Relaxed structures from a DFT study of a neutral Te atom on Si's site in clean Si(001)-2×1, strained by −3.0% in its plane

They can include metastable forms and reference structures, such as a clean host or a free molecule. Learned potentials proposed many of the starting structures, and made any amorphous part.

A slab (H32Si223Te), relaxed in r2SCAN+rVV10 with the first 64 atoms held:
256
Lattice="14.9135 0 0 0 14.9135 0 0 0 32.5" pbc="T T F"
H 1.111 1.864 6
H 2.618 1.864 6
H 4.839 1.864 6
H 6.346 1.864 6
H 8.568 1.864 6
H 10.074 1.864 6
H 12.296 1.864 6
H 13.803 1.864 6
H 1.111 5.593 6
H 2.618 5.593 6
H 4.839 5.593 6
H 6.346 5.593 6
H 8.568 5.593 6
H 10.074 5.593 6
H 12.296 5.593 6
H 13.803 5.593 6
H 1.111 9.321 6
H 2.618 9.321 6
H 4.839 9.321 6
H 6.346 9.321 6
H 8.568 9.321 6
H 10.074 9.321 6
H 12.296 9.321 6
H 13.803 9.321 6
H 1.111 13.049 6
H 2.618 13.049 6
H 4.839 13.049 6
H 6.346 13.049 6
H 8.568 13.049 6
H 10.074 13.049 6
H 12.296 13.049 6
H 13.803 13.049 6
Si 0 1.864 6.993
Si 3.728 1.864 6.993
Si 7.457 1.864 6.993
Si 11.185 1.864 6.993
Si 0 5.593 6.993
Si 3.728 5.593 6.993
Si 7.457 5.593 6.993
Si 11.185 5.593 6.993
Si 0 9.321 6.993
Si 3.728 9.321 6.993
Si 7.457 9.321 6.993
Si 11.185 9.321 6.993
Si 0 13.049 6.993
Si 3.728 13.049 6.993
Si 7.457 13.049 6.993
Si 11.185 13.049 6.993
Si 0 0 8.38
Si 3.728 0 8.38
Si 7.457 0 8.38
Si 11.185 0 8.38
Si 0 3.728 8.38
Si 3.728 3.728 8.38
Si 7.457 3.728 8.38
Si 11.185 3.728 8.38
Si 0 7.457 8.38
Si 3.728 7.457 8.38
Si 7.457 7.457 8.38
Si 11.185 7.457 8.38
Si 0 11.185 8.38
Si 3.728 11.185 8.38
Si 7.457 11.185 8.38
Si 11.185 11.185 8.38
Si 1.864 0 9.764
Si 5.592 0 9.772
Si 9.321 -0.001 9.764
Si 13.049 0 9.771
Si 1.864 3.728 9.764
Si 5.593 3.728 9.772
Si 9.321 3.728 9.764
Si 13.049 3.728 9.772
Si 1.864 7.457 9.764
Si 5.592 7.457 9.772
Si 9.321 7.457 9.764
Si 13.049 7.457 9.772
Si 1.864 11.186 9.764
Si 5.593 11.185 9.772
Si 9.321 11.186 9.764
Si 13.049 11.185 9.771
Si 1.863 1.864 11.149
Si 9.322 1.864 11.149
Si 1.863 5.593 11.149
Si 9.322 5.592 11.149
Si 1.863 9.321 11.149
Si 9.322 9.322 11.149
Si 1.864 13.05 11.15
Si 9.321 13.049 11.15
Si 5.592 1.864 11.163
Si 13.049 1.864 11.164
Si 5.593 5.593 11.163
Si 13.049 5.593 11.163
Si 5.593 9.321 11.163
Si 13.05 9.321 11.164
Si 5.593 13.049 11.164
Si 13.049 13.049 11.162
Si 0.007 1.863 12.546
Si 3.719 1.863 12.544
Si 7.465 1.862 12.544
Si 11.177 1.864 12.546
Si 0.007 5.593 12.547
Si 3.72 5.593 12.545
Si 7.465 5.592 12.545
Si 11.178 5.592 12.547
Si 0.008 9.321 12.546
Si 3.72 9.323 12.544
Si 7.466 9.322 12.544
Si 11.178 9.322 12.546
Si 0.007 13.05 12.545
Si 3.72 13.049 12.546
Si 11.178 13.049 12.545
Si 7.465 13.05 12.546
Si 0.011 -0.001 13.936
Si 3.714 0 13.934
Si 7.473 0.001 13.936
Si 11.173 -0.001 13.934
Si 0.008 3.727 13.934
Si 3.707 3.727 13.933
Si 7.47 3.727 13.932
Si 11.17 3.728 13.936
Si 0.015 7.457 13.936
Si 3.715 7.458 13.932
Si 7.478 7.458 13.933
Si 11.177 7.458 13.934
Si 0.012 11.186 13.934
Si 3.712 11.184 13.936
Si 7.471 11.185 13.935
Si 11.175 11.186 13.936
Si 13.047 -0.001 15.302
Si 5.588 3.722 15.29
Si 13.047 3.726 15.301
Si 5.597 7.463 15.29
Si 13.052 7.459 15.301
Si 5.592 11.187 15.296
Si 9.322 11.19 15.349
Si 13.051 11.186 15.302
Si 1.863 14.909 15.349
Si 5.593 14.912 15.296
Si 1.858 3.726 15.351
Si 9.317 3.726 15.351
Si 1.868 7.459 15.351
Si 9.328 7.459 15.351
Si 1.861 11.187 15.352
Si 9.324 14.912 15.352
Si 1.846 1.859 16.747
Si 5.584 1.863 16.675
Si 13.04 1.862 16.682
Si 1.854 5.593 16.748
Si 5.593 5.592 16.658
Si 9.331 5.592 16.748
Si 13.049 5.593 16.677
Si 5.601 9.322 16.675
Si 9.339 9.326 16.747
Si 13.059 9.323 16.682
Si 5.593 13.049 16.678
Si 13.049 13.049 16.683
Si 9.324 1.862 16.752
Si 1.861 9.323 16.752
Si 1.862 13.048 16.754
Si 9.323 13.05 16.754
Si 3.751 1.846 18.093
Si 7.415 1.845 18.095
Si 11.217 1.872 18.118
Si 14.864 1.854 18.11
Si 3.769 5.591 18.083
Si 7.416 5.594 18.083
Si 11.227 5.59 18.109
Si 14.872 5.596 18.109
Si 3.77 9.34 18.095
Si 7.434 9.339 18.093
Si 11.235 9.331 18.11
Si 14.882 9.313 18.118
Si 3.767 13.049 18.104
Si 7.418 13.05 18.104
Si 14.877 13.049 18.11
Si 11.222 13.05 18.11
Si 11.227 0.001 19.498
Si 3.741 3.726 19.466
Si 7.441 3.725 19.464
Si 11.251 3.736 19.516
Si 14.842 3.726 19.485
Si 14.848 7.449 19.516
Si 3.744 7.459 19.464
Si 7.444 7.459 19.466
Si 11.257 7.46 19.486
Si 3.805 11.192 19.503
Si 7.426 11.191 19.5
Si 11.257 11.192 19.508
Si 14.872 11.184 19.498
Si 3.759 14.907 19.5
Si 7.38 14.907 19.503
Si 14.842 14.906 19.509
Si 1.848 0 20.794
Si 1.841 3.715 20.769
Si 9.324 3.731 20.795
Si 1.862 7.454 20.796
Si 9.344 7.47 20.769
Si 1.883 11.188 20.774
Si 9.337 11.185 20.793
Si 9.303 14.911 20.774
Si 5.595 3.557 20.878
Si 5.59 7.628 20.877
Si 13.027 0 20.999
Si 13.063 3.736 21.015
Si 13.036 7.449 21.015
Si 5.622 11.195 20.995
Si 13.072 11.185 20.999
Si 5.563 14.904 20.995
Si 1.837 1.868 22.147
Si 9.32 1.858 22.143
Si 1.79 5.575 22.129
Si 9.395 5.611 22.128
Si 1.866 9.327 22.143
Si 9.349 9.317 22.147
Si 1.866 13.042 22.158
Si 9.32 13.056 22.158
Si 13.071 1.86 22.425
Si 13.027 9.325 22.426
Si 5.593 13.049 22.438
Si 13.049 13.049 22.424
Si 5.572 1.832 22.464
Te 5.593 5.592 22.519
Si 13.049 5.593 22.461
Si 5.614 9.353 22.464
Si 0.117 1.821 23.712
Si 7.565 1.783 23.71
Si 11.101 1.948 23.686
Si 3.587 1.98 23.709
Si 11.086 5.517 23.74
Si 0.099 5.669 23.74
Si 0.084 9.238 23.685
Si 7.599 9.205 23.709
Si 3.62 9.401 23.71
Si 11.068 9.364 23.712
Si 3.635 12.904 23.726
Si 11.096 12.918 23.721
Si 0.089 13.181 23.721
Si 7.551 13.194 23.726
Si 3.322 5.344 23.887
Si 7.863 5.84 23.886
Si 8.475 11.211 24.441
Si 2.71 14.888 24.441
Si 8.529 3.723 24.524
Si 2.656 7.462 24.524
Si 1 11.204 24.455
Si 10.185 14.895 24.455
Si 0.806 3.739 24.843
Si 10.38 7.447 24.844
Si 0.52 0.035 25.215
Si 10.73 3.698 25.218
Si 0.455 7.488 25.218
Si 10.665 11.151 25.216
Si 7.985 0.032 25.255
Si 3.2 11.152 25.255
Si 3.159 3.597 25.41
Si 8.027 7.587 25.41

A slab (H32Si223Te), relaxed in r2SCAN+rVV10 with the first 64 atoms held:
256
Lattice="14.9135 0 0 0 14.9135 0 0 0 32.5" pbc="T T F"
H 1.111 1.864 6
H 2.618 1.864 6
H 4.839 1.864 6
H 6.346 1.864 6
H 8.568 1.864 6
H 10.074 1.864 6
H 12.296 1.864 6
H 13.803 1.864 6
H 1.111 5.593 6
H 2.618 5.593 6
H 4.839 5.593 6
H 6.346 5.593 6
H 8.568 5.593 6
H 10.074 5.593 6
H 12.296 5.593 6
H 13.803 5.593 6
H 1.111 9.321 6
H 2.618 9.321 6
H 4.839 9.321 6
H 6.346 9.321 6
H 8.568 9.321 6
H 10.074 9.321 6
H 12.296 9.321 6
H 13.803 9.321 6
H 1.111 13.049 6
H 2.618 13.049 6
H 4.839 13.049 6
H 6.346 13.049 6
H 8.568 13.049 6
H 10.074 13.049 6
H 12.296 13.049 6
H 13.803 13.049 6
Si 0 1.864 6.993
Si 3.728 1.864 6.993
Si 7.457 1.864 6.993
Si 11.185 1.864 6.993
Si 0 5.593 6.993
Si 3.728 5.593 6.993
Si 7.457 5.593 6.993
Si 11.185 5.593 6.993
Si 0 9.321 6.993
Si 3.728 9.321 6.993
Si 7.457 9.321 6.993
Si 11.185 9.321 6.993
Si 0 13.049 6.993
Si 3.728 13.049 6.993
Si 7.457 13.049 6.993
Si 11.185 13.049 6.993
Si 0 0 8.38
Si 3.728 0 8.38
Si 7.457 0 8.38
Si 11.185 0 8.38
Si 0 3.728 8.38
Si 3.728 3.728 8.38
Si 7.457 3.728 8.38
Si 11.185 3.728 8.38
Si 0 7.457 8.38
Si 3.728 7.457 8.38
Si 7.457 7.457 8.38
Si 11.185 7.457 8.38
Si 0 11.185 8.38
Si 3.728 11.185 8.38
Si 7.457 11.185 8.38
Si 11.185 11.185 8.38
Si 1.864 0 9.764
Si 5.593 0 9.771
Si 9.321 -0.001 9.764
Si 13.049 0.001 9.771
Si 1.864 3.728 9.764
Si 5.592 3.728 9.771
Si 9.321 3.728 9.765
Si 13.049 3.728 9.771
Si 1.864 7.457 9.764
Si 5.593 7.457 9.771
Si 9.321 7.457 9.765
Si 13.049 7.457 9.771
Si 1.864 11.186 9.764
Si 5.592 11.185 9.771
Si 9.321 11.185 9.764
Si 13.049 11.185 9.771
Si 1.864 1.864 11.15
Si 9.322 1.863 11.15
Si 1.863 5.593 11.15
Si 9.322 5.592 11.15
Si 1.863 9.322 11.15
Si 9.321 9.321 11.15
Si 5.593 1.864 11.163
Si 13.05 1.864 11.163
Si 5.593 5.593 11.163
Si 13.049 5.593 11.162
Si 5.592 9.321 11.163
Si 13.049 9.321 11.163
Si 1.864 13.049 11.15
Si 5.593 13.049 11.163
Si 9.321 13.049 11.15
Si 13.049 13.049 11.161
Si 0.008 1.864 12.546
Si 3.721 1.862 12.545
Si 7.465 1.863 12.545
Si 11.178 1.862 12.546
Si 0.007 5.593 12.546
Si 3.721 5.593 12.545
Si 7.465 5.592 12.545
Si 11.178 5.592 12.546
Si 0.007 9.323 12.546
Si 3.72 9.322 12.545
Si 7.464 9.323 12.545
Si 11.177 9.321 12.547
Si 0.006 13.05 12.543
Si 7.463 13.049 12.546
Si 11.179 13.049 12.544
Si 3.722 13.05 12.546
Si 0.012 -0.001 13.934
Si 3.715 0 13.937
Si 7.469 -0.001 13.935
Si 0.014 3.729 13.936
Si 3.716 3.728 13.932
Si 7.475 3.727 13.933
Si 11.177 3.727 13.934
Si 0.009 7.458 13.933
Si 3.71 7.458 13.933
Si 7.469 7.458 13.932
Si 11.171 7.456 13.936
Si 0.01 11.188 13.935
Si 3.716 11.186 13.934
Si 7.47 11.185 13.937
Si 11.173 11.187 13.934
Si 11.175 14.911 13.935
Si 1.867 3.727 15.348
Si 5.595 3.723 15.293
Si 9.327 3.725 15.349
Si 13.051 3.726 15.302
Si 1.859 7.46 15.349
Si 5.59 7.462 15.293
Si 9.318 7.458 15.349
Si 13.048 7.459 15.301
Si 1.863 11.193 15.346
Si 5.592 11.188 15.301
Si 9.323 11.188 15.35
Si 13.047 11.187 15.301
Si 1.862 14.911 15.35
Si 5.593 14.912 15.301
Si 9.321 14.906 15.347
Si 13.052 14.911 15.301
Si 1.862 1.863 16.748
Si 5.597 1.864 16.681
Si 9.337 1.857 16.744
Si 13.059 1.861 16.682
Si 1.855 5.594 16.746
Si 5.593 5.593 16.663
Si 9.33 5.591 16.746
Si 13.05 5.592 16.677
Si 1.848 9.329 16.743
Si 5.588 9.321 16.68
Si 9.324 9.322 16.747
Si 13.04 9.323 16.682
Si 5.593 13.049 16.684
Si 13.049 13.049 16.684
Si 9.321 13.048 16.755
Si 1.865 13.051 16.755
Si 3.765 1.848 18.099
Si 7.435 1.843 18.093
Si 11.232 1.851 18.105
Si 14.885 1.866 18.113
Si 3.767 5.597 18.085
Si 7.419 5.588 18.085
Si 11.225 5.597 18.107
Si 14.874 5.587 18.107
Si 3.749 9.344 18.091
Si 7.421 9.338 18.098
Si 11.214 9.318 18.113
Si 14.867 9.333 18.105
Si 7.42 13.043 18.109
Si 14.878 13.047 18.107
Si 3.765 13.056 18.11
Si 11.22 13.051 18.108
Si 3.799 0 19.513
Si 3.74 3.731 19.466
Si 7.449 3.722 19.469
Si 11.255 3.724 19.477
Si 14.852 3.73 19.509
Si 3.737 7.465 19.466
Si 7.446 7.455 19.465
Si 11.247 7.454 19.51
Si 14.844 7.461 19.477
Si 3.761 11.192 19.5
Si 7.387 11.186 19.513
Si 11.221 11.187 19.495
Si 14.839 11.19 19.508
Si 7.424 14.907 19.5
Si 11.259 14.908 19.509
Si 14.877 14.911 19.495
Si 1.857 3.721 20.802
Si 9.351 3.712 20.776
Si 1.836 7.473 20.774
Si 9.328 7.463 20.803
Si 1.847 11.195 20.791
Si 9.308 11.187 20.791
Si 1.877 14.911 20.791
Si 9.338 14.904 20.792
Si 5.591 3.553 20.875
Si 5.594 7.634 20.871
Si 13.036 3.728 21.001
Si 13.064 7.456 21.001
Si 5.563 11.194 20.998
Si 13.019 11.192 20.994
Si 5.623 14.905 20.998
Si 13.08 14.906 20.995
Si 9.344 1.859 22.143
Si 1.805 5.61 22.127
Si 9.386 5.574 22.129
Si 1.844 9.326 22.142
Si 1.867 1.857 22.159
Si 9.32 9.328 22.159
Si 9.321 13.045 22.168
Si 1.864 13.053 22.168
Si 13.054 1.857 22.413
Si 13.05 5.592 22.426
Si 13.046 9.327 22.412
Si 5.593 13.049 22.439
Si 13.049 13.048 22.428
Si 5.608 1.835 22.466
Te 5.597 5.596 22.518
Si 5.581 9.35 22.464
Si 11.099 1.749 23.692
Si 3.624 1.766 23.714
Si 0.092 1.96 23.699
Si 7.597 1.967 23.703
Si 0.079 5.478 23.726
Si 11.11 5.705 23.728
Si 3.592 9.216 23.7
Si 11.095 9.225 23.699
Si 0.087 9.436 23.692
Si 7.564 9.416 23.715
Si 0.09 12.927 23.718
Si 7.549 12.906 23.721
Si 3.637 13.19 23.721
Si 11.095 13.171 23.717
Si 7.852 5.383 23.873
Si 3.342 5.794 23.867
Si 0.919 7.463 24.543
Si 2.732 11.214 24.459
Si 10.2 11.195 24.476
Si 0.985 14.902 24.475
Si 8.456 14.882 24.459
Si 2.694 3.699 24.558
Si 10.275 3.72 24.557
Si 8.496 7.482 24.558
Si 10.652 0.012 25.234
Si 0.479 3.701 25.246
Si 10.71 7.484 25.244
Si 0.536 11.172 25.235
Si 3.19 0.02 25.254
Si 7.995 11.163 25.255
Si 8.061 3.607 25.371
Si 3.131 7.572 25.363

A slab (H32Si223Te), relaxed in r2SCAN+rVV10 with the first 64 atoms held:
256
Lattice="14.9135 0 0 0 14.9135 0 0 0 32.5" pbc="T T F"
H 1.111 1.864 6
H 2.618 1.864 6
H 4.839 1.864 6
H 6.346 1.864 6
H 8.568 1.864 6
H 10.074 1.864 6
H 12.296 1.864 6
H 13.803 1.864 6
H 1.111 5.593 6
H 2.618 5.593 6
H 4.839 5.593 6
H 6.346 5.593 6
H 8.568 5.593 6
H 10.074 5.593 6
H 12.296 5.593 6
H 13.803 5.593 6
H 1.111 9.321 6
H 2.618 9.321 6
H 4.839 9.321 6
H 6.346 9.321 6
H 8.568 9.321 6
H 10.074 9.321 6
H 12.296 9.321 6
H 13.803 9.321 6
H 1.111 13.049 6
H 2.618 13.049 6
H 4.839 13.049 6
H 6.346 13.049 6
H 8.568 13.049 6
H 10.074 13.049 6
H 12.296 13.049 6
H 13.803 13.049 6
Si 0 1.864 6.993
Si 3.728 1.864 6.993
Si 7.457 1.864 6.993
Si 11.185 1.864 6.993
Si 0 5.593 6.993
Si 3.728 5.593 6.993
Si 7.457 5.593 6.993
Si 11.185 5.593 6.993
Si 0 9.321 6.993
Si 3.728 9.321 6.993
Si 7.457 9.321 6.993
Si 11.185 9.321 6.993
Si 0 13.049 6.993
Si 3.728 13.049 6.993
Si 7.457 13.049 6.993
Si 11.185 13.049 6.993
Si 0 0 8.38
Si 3.728 0 8.38
Si 7.457 0 8.38
Si 11.185 0 8.38
Si 0 3.728 8.38
Si 3.728 3.728 8.38
Si 7.457 3.728 8.38
Si 11.185 3.728 8.38
Si 0 7.457 8.38
Si 3.728 7.457 8.38
Si 7.457 7.457 8.38
Si 11.185 7.457 8.38
Si 0 11.185 8.38
Si 3.728 11.185 8.38
Si 7.457 11.185 8.38
Si 11.185 11.185 8.38
Si 1.864 0 9.764
Si 5.593 0 9.772
Si 9.321 -0.001 9.764
Si 13.049 0 9.771
Si 1.864 3.728 9.764
Si 5.592 3.728 9.772
Si 9.321 3.728 9.764
Si 13.049 3.728 9.772
Si 1.864 7.457 9.764
Si 5.593 7.457 9.772
Si 9.321 7.457 9.764
Si 13.049 7.457 9.772
Si 1.864 11.186 9.764
Si 5.592 11.185 9.772
Si 9.321 11.186 9.764
Si 13.049 11.185 9.771
Si 1.863 1.864 11.149
Si 9.323 1.864 11.149
Si 1.863 5.592 11.15
Si 9.322 5.593 11.15
Si 1.863 9.322 11.149
Si 9.322 9.321 11.149
Si 1.864 13.049 11.15
Si 9.322 13.049 11.15
Si 5.593 1.864 11.163
Si 13.05 1.864 11.163
Si 5.593 5.593 11.163
Si 13.049 5.593 11.164
Si 5.592 9.321 11.163
Si 13.049 9.321 11.163
Si 5.593 13.049 11.164
Si 13.049 13.049 11.162
Si 0.008 1.863 12.546
Si 3.72 1.863 12.544
Si 7.466 1.862 12.544
Si 11.178 1.863 12.546
Si 0.007 5.592 12.547
Si 3.72 5.593 12.545
Si 7.466 5.592 12.545
Si 11.178 5.593 12.547
Si 0.007 9.322 12.546
Si 3.719 9.323 12.544
Si 7.465 9.322 12.544
Si 11.177 9.322 12.546
Si 0.007 13.048 12.545
Si 7.465 13.048 12.546
Si 3.72 13.051 12.546
Si 11.179 13.05 12.545
Si 3.712 0.001 13.936
Si 7.471 -0.001 13.934
Si 11.175 -0.001 13.936
Si 0.015 3.727 13.936
Si 3.715 3.727 13.932
Si 7.478 3.726 13.933
Si 11.177 3.728 13.934
Si 0.009 7.457 13.934
Si 3.707 7.459 13.933
Si 7.47 7.458 13.932
Si 11.171 7.458 13.936
Si 0.011 11.186 13.936
Si 3.714 11.186 13.934
Si 7.473 11.184 13.937
Si 11.174 11.187 13.935
Si 0.012 14.912 13.935
Si 13.051 -0.001 15.302
Si 5.597 3.722 15.29
Si 13.052 3.726 15.302
Si 5.588 7.463 15.289
Si 13.047 7.459 15.301
Si 1.863 11.19 15.349
Si 5.593 11.187 15.296
Si 13.048 11.186 15.302
Si 5.593 14.912 15.296
Si 9.323 14.908 15.348
Si 1.868 3.726 15.351
Si 9.327 3.726 15.351
Si 1.858 7.459 15.351
Si 9.318 7.459 15.351
Si 9.324 11.187 15.352
Si 1.861 14.912 15.352
Si 5.6 1.863 16.676
Si 9.339 1.859 16.747
Si 13.059 1.862 16.683
Si 1.854 5.592 16.748
Si 5.592 5.593 16.658
Si 9.331 5.593 16.748
Si 13.049 5.593 16.677
Si 1.846 9.326 16.747
Si 5.585 9.321 16.676
Si 13.04 9.323 16.683
Si 5.593 13.049 16.677
Si 13.05 13.05 16.683
Si 1.861 1.863 16.752
Si 9.325 9.322 16.752
Si 9.323 13.049 16.754
Si 1.863 13.05 16.754
Si 3.77 1.844 18.096
Si 7.435 1.846 18.093
Si 11.234 1.853 18.11
Si 14.882 1.873 18.119
Si 3.769 5.592 18.082
Si 7.416 5.592 18.082
Si 11.227 5.595 18.109
Si 14.872 5.59 18.109
Si 3.751 9.338 18.094
Si 7.415 9.34 18.096
Si 11.217 9.313 18.118
Si 14.865 9.332 18.11
Si 3.767 13.049 18.104
Si 7.418 13.049 18.104
Si 11.222 13.049 18.109
Si 14.878 13.051 18.11
Si 14.872 0.002 19.498
Si 3.744 3.725 19.463
Si 7.444 3.726 19.465
Si 11.257 3.726 19.485
Si 14.848 3.737 19.517
Si 11.251 7.449 19.516
Si 3.74 7.458 19.467
Si 7.44 7.46 19.464
Si 14.841 7.46 19.485
Si 3.76 11.191 19.5
Si 7.38 11.193 19.504
Si 11.227 11.184 19.497
Si 14.842 11.193 19.509
Si 3.805 14.905 19.504
Si 7.425 14.907 19.501
Si 11.257 14.906 19.509
Si 9.338 0 20.794
Si 1.862 3.731 20.796
Si 9.344 3.717 20.768
Si 1.84 7.469 20.77
Si 9.323 7.455 20.795
Si 1.848 11.184 20.794
Si 9.303 11.191 20.773
Si 1.883 14.909 20.775
Si 5.591 3.557 20.876
Si 5.594 7.627 20.878
Si 13.072 0.001 20.999
Si 13.036 3.737 21.015
Si 13.062 7.45 21.015
Si 5.563 11.194 20.995
Si 13.027 11.186 20.998
Si 5.622 14.903 20.995
Si 1.864 1.857 22.143
Si 9.347 1.87 22.144
Si 1.79 5.611 22.13
Si 9.394 5.576 22.129
Si 1.837 9.316 22.147
Si 9.32 9.329 22.141
Si 9.32 13.043 22.161
Si 1.865 13.054 22.16
Si 13.027 1.861 22.425
Si 13.072 9.327 22.424
Si 5.592 13.048 22.44
Si 13.049 13.05 22.425
Si 5.613 1.832 22.461
Te 5.591 5.591 22.522
Si 13.049 5.593 22.462
Si 5.57 9.352 22.463
Si 3.619 1.787 23.709
Si 11.066 1.824 23.71
Si 0.084 1.945 23.685
Si 7.598 1.975 23.705
Si 0.097 5.514 23.742
Si 11.086 5.675 23.741
Si 3.586 9.207 23.709
Si 11.101 9.243 23.682
Si 0.117 9.364 23.711
Si 7.566 9.397 23.707
Si 0.088 12.913 23.722
Si 7.55 12.9 23.729
Si 3.634 13.196 23.727
Si 11.098 13.187 23.723
Si 7.862 5.339 23.887
Si 3.321 5.846 23.889
Si 2.708 11.213 24.443
Si 8.474 14.884 24.443
Si 2.657 3.727 24.523
Si 8.529 7.458 24.523
Si 10.186 11.209 24.456
Si 0.997 14.892 24.457
Si 10.374 3.743 24.835
Si 0.807 7.446 24.839
Si 10.664 0.04 25.216
Si 0.456 3.694 25.217
Si 10.73 7.495 25.217
Si 0.518 11.148 25.218
Si 3.197 0.035 25.253
Si 7.986 11.147 25.254
Si 8.022 3.592 25.408
Si 3.161 7.592 25.414
